{"formula": "monoclinic HfO2", "sg": "P21/c", "case": "La on Hf's site next to W on Hf's site, charge +2, spin 1/2, about C1 symmetry, nucleus: Hf with 7 O at 2.00 to 2.57 Å, 2.19 Å from the atom with the most spin", "xc": "r2SCAN on HSE06 geometries", "remark": "the isotropic part lacks core polarization", "¹⁷⁷Hf Fermi contact hyperfine interaction [MHz]": -22.6, "¹⁷⁷Hf anisotropic hyperfine parameter b (A∥ = a + 2b) [MHz]": 0.98}
{"formula": "HfZrO4", "sg": "Pc", "case": "C–W defect pair (C_O–W_Hf), polar orthorhombic phase, Hf and Zr in alternate (001) planes, charge +1, spin 1/2, on the O site with 2 Hf and 1 Zr at a mean 2.11 Å, about C1 symmetry, nucleus: Hf with 6 O at 2.03 to 2.23 Å and 1 C at 2.36 Å, 2.36 Å from the atom with the most spin", "xc": "HSE06", "remark": "hardly checked against measurements for such a metal; this charge is never the stable one; the isotropic part lacks core polarization", "¹⁷⁷Hf Fermi contact hyperfine interaction [MHz]": -10.4, "¹⁷⁷Hf anisotropic hyperfine parameter b (A∥ = a + 2b) [MHz]": -0.48}